We ran HSE06 on a neutral Ge vacancy (site 2 of 3) in SnGeTe2 (space group C2) (36-atom cell, from the pure elements) (remark: doubtful: it includes the strain energy of another functional's geometry) and found that its E_f is 0.50 eV. We ran r²SCAN on a (110)-oriented tetragonal Y3ZnGa2 surface (space group P4/mmm) (9.9 Å thick film) and found that its density of states within about 0.2 eV of the Fermi energy is 0.630 states/eV per atom. When Co substituting for Si in chalcopyrite MgSiAs2 (space group I-42d) (1 in 10) is calculated with PBEsol+SOC, the net μ_spin per cell is 1.004 μB, the maximum local spin moment is 0.828 μB and the maximum on-site orbital magnetic moment (absolute value) is 0.090 μB. When a (110) film of Ba2MgAu (around 8 Å in thickness, indices relative to the ordered structure's axes, outermost Au exchanged for Cu) is calculated with rev-vdW-DF2, the density of states within about 0.2 eV of the Fermi energy is 1.152 states/eV per atom. We ran LDA on a neutral Te vacancy (site 3 of 3) in WMo2Te6 (space group P-6m2) (36-atom cell) and found that its computed largest energy gap near the Fermi level is 0.314 eV and its computed energy gap between occupied and unoccupied states is 0.314 eV. When Sb substituting for S in ScInS2 (space group P63/mmc) (1 in 16) is calculated with GGA-PBEsol, the ΔE_sub is 2.67 eV. We ran GGA-PBEsol on a (001)-oriented orthorhombic MoCo2 surface (space group Cmcm) (10.2 Å thick film) and found that its WF is 4.91 eV. We ran GGA-PBEsol on hexagonal LaCu3Ge2 (space group P63/mmc) and found that its density of states within about 0.4 eV of the Fermi energy is 0.393 states/eV per atom, its Voigt–Reuss–Hill shear modulus is 38.39 GPa, its polycrystalline Young's modulus (Hill) is 103.0 GPa, its single-crystal elastic constant C11 is 169.6 GPa, its single-crystal elastic constant C12 is 117.0 GPa and its single-crystal elastic constant C13 is 63.61 GPa.